Calculated properties

HSE12s gives oxygen on the nitrogen site (site 1 of 3) in zirconium nitride Zr6N5 [#12] (site fraction 1/15) a density of states within about 0.4 eV of the Fermi level of 0.333 states/eV per atom.
vdW-DF3-opt1 gives AlInPSb [#156] a density of states within about 0.4 eV of the Fermi level of 0.108 states/eV per atom.
DFT-LDA predicts that a neutral gallium-on-phosphorus antisite in iron gallium phosphide Fe5GaP [#123] (cell size N_atoms = 28) has a density of states within about 0.4 eV of the Fermi level of 1.001 states/eV per atom, a spin polarisation near the Fermi level of -43.08 %, a net spin moment of the cell of 39.67 μB and a largest spin moment on one atom of 2.240 μB.
GGA-PBEsol gives Cd substituting for Mn in CuMnTe2 [P-4m2] (10% Cd) a density of states within about 0.4 eV of the Fermi level of 0.422 states/eV per atom, a spin polarisation near the Fermi level of 69.05 %, a net spin moment of the cell of 35 μB and a largest spin moment on one atom of 3.911 μB.
r²SCAN gives Hf2RePt intermetallic [#65] a density of states within about 0.4 eV of the Fermi level of 0.461 states/eV per atom, a shear modulus (Hill average) of 84.12 GPa, a Young's modulus (Hill average) of 222.2 GPa, a Poisson's ratio (Hill average) of 0.321, a longitudinal speed of sound in a polycrystal of 4.290 km/s and a transverse speed of sound in a polycrystal of 2.205 km/s.
HSEsol predicts that DyCu4In intermetallic [#216] (remark: doubtful: the cells may be in different spin or electronic states, so their differences needn't come from the stated change) has a density of states within about 0.4 eV of the Fermi level of 0.729 states/eV per atom, a spin polarisation near the Fermi level of -91.98 % and a largest spin moment on one atom of 4.990 μB.
HSE12s predicts that phosphorus on the sulfur site in CoS2Te [#166] (12.5% P doping) has a density of states within about 0.4 eV of the Fermi level of 0.229 states/eV per atom.
r2SCAN+rVV10 predicts that strontium on the lanthanum site in calcium lanthanum cobalt oxide CaLa2CoO6 [#148] (site fraction 1/8) has a density of states within about 0.4 eV of the Fermi level of 0.235 states/eV per atom, a spin polarisation near the Fermi level of -92.11 %, a net spin moment of the cell of 5 μB and a largest spin moment on one atom of 1.236 μB.
DFT-LDA gives a neutral germanium-on-ruthenium antisite in calcium ruthenium nickel germanide Ca2RuNiGe2 [#115] (cell size N_atoms = 24) a density of states within about 0.4 eV of the Fermi level of 0.592 states/eV per atom.
HSE predicts that a neutral Zn-on-Mg antisite (next to 8 Mg and 2 Zn) in BaMg11Zn [P-1] (26-atom cell) has a density of states within about 0.4 eV of the Fermi level of 0.389 states/eV per atom.
TM predicts that fluorite-type In2Pt has a density of states within about 0.4 eV of the Fermi level of 0.389 states/eV per atom.
HSE gives the gold indium antimonide Au3In3Sb [#148] a density of states within about 0.4 eV of the Fermi level of 0.317 states/eV per atom.
WC gives Zr2Ti2PdAu [I-4m2] a density of states within about 0.4 eV of the Fermi level of 0.783 states/eV per atom.
BEEF-vdW gives antimony on the tin site in Y5Sn3 intermetallic [#193] (site fraction 1/12) a density of states within about 0.4 eV of the Fermi level of 0.721 states/eV per atom.
GGA-PBEsol predicts that chromium on the vanadium site in niobium vanadium carbide Nb2V2C3 [#12] (16.7% Cr doping) has a density of states within about 0.4 eV of the Fermi level of 0.496 states/eV per atom.
optB88-vdW gives Mo3Al8 [C2/m] a density of states within about 0.4 eV of the Fermi level of 0.190 states/eV per atom.
r²SCAN predicts that neutral hydrogen in an interstitial position in yttrium rhodium phosphide Y2Rh5P2 [#123] (cell size N_atoms = 36) has a density of states within about 0.4 eV of the Fermi level of 0.411 states/eV per atom.
GGA-PBEsol gives a neutral H interstitial in Pt4Au5 [I4/mmm] (27-atom cell) a density of states within about 0.4 eV of the Fermi level of 0.699 states/eV per atom.
HSE12s gives arsenic on the sulfur site (site 1 of 8) in hafnium zirconium niobium sulfide Hf2ZrNbS8 [#156] (site fraction 1/24) a density of states within about 0.4 eV of the Fermi level of 0.242 states/eV per atom.
BEEF-vdW gives zinc on the platinum site (site 2 of 3) in Pt5Al intermetallic [#12] (site fraction 1/30) a density of states within about 0.4 eV of the Fermi level of 0.720 states/eV per atom.
r²SCAN gives ruthenium on the aluminum site (site 1 of 3) in h-Al2Ti (12.5% Ru doping) a density of states within about 0.4 eV of the Fermi level of 0.662 states/eV per atom.
r²SCAN predicts that oxygen on the nitrogen site (site 1 of 2) in yttrium zirconium nitride Y5ZrN6 [#12] (site fraction 1/18) has a density of states within about 0.4 eV of the Fermi level of 0.153 states/eV per atom.
GGA-PBEsol predicts that a neutral nickel vacancy defect (13-fold site) in Ni3Au4 intermetallic [#139] (cell size N_atoms = 35) has a density of states within about 0.4 eV of the Fermi level of 1.179 states/eV per atom, a spin polarisation near the Fermi level of -27.08 %, a net spin moment of the cell of 4.475 μB and a largest spin moment on one atom of 0.556 μB.
optB86b-vdW gives the calcium silver silicide Ca2AgSi3 [#69] a density of states within about 0.4 eV of the Fermi level of 0.235 states/eV per atom.